Q: What does r²SCAN give for Al2GeO4 (Ama2, no. 40)?
A: The electron mass (along b) is 0.98 m_e, the electron mass (along a) is 0.99 m_e and the electron mass (along c) is 1.2 m_e.

Task: estimate the r²SCAN+rVV10 result for HfSn2F8 (C2/m).
Answer: electron mass (at 22° from c) 0.48 m_e, electron mass (at 4° from [101]) 2.8 m_e and electron mass (along b) 7.1 m_e

Q: What does r²SCAN give for KAgCO3 (Pcca)?
A: The electron mass (along b) is 1.7 m_e, the electron mass (along c) is 2.6 m_e and the electron mass (along a) is 4.2 m_e.

Task: estimate the r²SCAN result for Fr2LiGa3F12 (R-3m).
Answer: electron mass (in the ab plane) 0.50 m_e and electron mass (along c) 0.53 m_e

Q: What does r²SCAN give for ErYO2(CN2) (P3m1)?
A: The electron mass (in the ab plane) is 0.62 m_e and the electron mass (along c) is 1.4 m_e.

Q: What does r²SCAN+rVV10 give for K2GeSe4 (P21/c, no. 14)?
A: The electron mass (along b) is 3.3 m_e, the electron mass (at 6° from the normal to the ab plane) is 4.2 m_e and the electron mass (at 6° from a) is 5.8 m_e.

Q: What does r²SCAN+rVV10 give for Cs2CePuSe4 (P2/m)?
A: The electron mass (at 2° from a) is 19 m_e and the electron mass (along b) is 48 m_e.

Task: estimate the r²SCAN+rVV10 result for C18H48Ge4Si (R3, no. 146).
Answer: electron mass (in the ab plane) 0.78 m_e and electron mass (along c) 1.4 m_e

Q: What does r²SCAN+rVV10 give for C5H9NO6P2S (P-1)?
A: The electron mass (at 10° from [111]) is 6.6 m_e, the electron mass (at 19° from a) is 17 m_e and the electron mass (at 10° from [01−1]) is 49 m_e.

Task: estimate the r²SCAN result for InAlF4 (I4/mcm, no. 140).
Answer: electron mass (in the ab plane) 0.39 m_e and electron mass (along c) 2.8 m_e

Task: estimate the r²SCAN result for V2CoRhGe2 (Pm, no. 6).
Answer: electron mass (at 23° from [101]) 0.49 m_e and electron mass (across that direction) 0.48 m_e

Q: What does r²SCAN+U give for Na4CoRh3O8 (R-3m, no. 166)?
A: The electron mass (in the ab plane) is 1.9 m_e and the electron mass (along c) is 1.8 m_e.